crystal  system  method  remark  result
(2×1)-reconstructed Si(100) surface with each dimer atom capped by a single F  etch step F2(g) → F (on a further Si and a further Si) + F (on a further Si), with the surface's Si-Si parted (the first reaction of F2 near the Sn-Si back bond of (*Si)SnF3; once the site has reacted with 2 F2; Sn in place of the reacting Si atom), simulation box with 1.18 nm² in-plane area  r2SCAN+rVV10  -  change in outward dipole moment per cell from the initial surface to the adsorbed products -0.09 e Å
hydroxylated α-cristobalite SiO$_2$(101) (4.9 OH/nm², single silanols)  etch step (*O)3ZrF + H2O(g) → (*O)2ZrF(OH)···*OH (H2O adding across the Zr-O back bond; Zr in place of the reacting Si atom), simulation box with 1.63 nm² in-plane area  r2SCAN+rVV10  -  change in outward dipole moment per cell from the initial surface to the adsorbed products 0.08 e Å
β-Si$_3$N$_4$(0001) with surface group densities of 6.0 nm⁻² for OH and 6.0 nm⁻² for NH  etch step (*N)2(*NH)Si(OH) + H2O(g) → (*N)2Si(OH)2···*NH2 (H2O adding across the Si-N back bond (to *NH), with a neighbouring group of the surface as the proton's relay), simulation box with 1.50 nm² in-plane area  r2SCAN+rVV10  the surface is metastable, as it has a lower form  transition-state shift in the cell's outward dipole moment, referenced to the surface before the step 0.05 e Å; change in outward dipole moment per cell from the initial surface to the adsorbed products 0.14 e Å
(2×1)-reconstructed Si$_{0.5}$Ge$_{0.5}$(100) surface with each dimer atom terminated by one hydrogen atom  etch step (*GeH)(*Si)2SiF + HF(g) + H2O(g) → (*GeH)(*Si)SiF2 + *SiH + H2O(g) (HF breaking the Si-Si back bond, with H2O as the proton's relay), 1.22 nm² surface cell, reaction at Si breaking its 2.36 Å bond, initial-state bond distances 1.62 Å (F), 2.35 Å (Si), 2.36 Å (Si) and 2.46 Å (Ge)  r2SCAN+rVV10  one random arrangement of the alloy  transition-state shift in the cell's outward dipole moment, referenced to the surface before the step 0.21 e Å; transition-state Hirshfeld charge of the reacting fluorine atom -0.16 e; transition-state Hirshfeld charge of the reacting oxygen atom -0.08 e; outward dipole difference per cell, μ$_{final}$ − μ$_{initial}$, between the surfaces after and before the step, with any gaseous product desorbed -0.09 e Å
Ge(110), with one H on each top Ge atom  etch step (*Ge)(*GeH)2GeH + HF(g) + H2O(g) → (*Ge)(*GeH)GeHF + *GeH2 + H2O(g) (HF breaking the Ge-Ge chain bond, with H2O as the proton's relay), 1.36 nm² cell  r2SCAN+rVV10  -  transition-state shift in the cell's outward dipole moment, referenced to the surface before the step 0.15 e Å; transition-state Hirshfeld charge of the reacting fluorine atom -0.19 e; transition-state Hirshfeld charge of the reacting oxygen atom -0.12 e; outward dipole difference per cell, μ$_{final}$ − μ$_{initial}$, between the surfaces after and before the step, with any gaseous product desorbed -0.13 e Å
clean GaP(110) surface  reaction SiH4(g) → SiH3* + H* (dissociative adsorption; SiH3 goes to the P atom and H to the Ga atom) at two bonded surface atoms (bare Ga and bare P), simulation box cross-sectional area: 1.25 nm2  r2SCAN+rVV10  -  change in the cell's outward dipole (with the products adsorbed, from the surface before the step) 0.10 e Å